Calculated properties

KBeP (space group P6̄m2) was studied in DFT (r2SCAN) (remark: without LO-TO splitting), where its highest-frequency Γ mode without LO–TO splitting equals 604 cm-1. Mg₃CdSe₂Te₂ (space group R3m) was studied in DFT (r2SCAN) (remark: without LO-TO splitting), where its highest-frequency Γ mode without LO–TO splitting equals 320 cm-1.